Simulation summary

Ti8ON7 in Fm-3m
functional: DFT (r2SCAN)
volume: 9.5 A^3/atom